At the DFT-PBEsol level, intermetallic CoTa$_2$ (Fm$\bar{3}$m) (lattice fixed to that of CoCu$_2$) (remark: without LO-TO splitting) shows a top zone-centre optical mode of 319 cm-1.
At the DFT-PBEsol level, CuPt-ordered In2PAs (R3m) (+2% biaxial strain in the (0001) plane) (remark: without LO-TO splitting) shows a top zone-centre optical mode of 298 cm-1.
At the DFT (r2SCAN) level, PNbS$_4$ (I$\bar{4}$) (ε$_{biax}$ = +1% in the (001) plane) (remark: without LO-TO splitting) shows a top zone-centre optical mode of 442 cm-1.
According to PET-OMat-S (machine-learned potential), intermetallic Al$_3$In (I4/mmm) (+2% biaxial strain parallel to (001), zero out-of-plane strain) (remark: without LO-TO splitting) has a top zone-centre optical mode of 219 cm-1.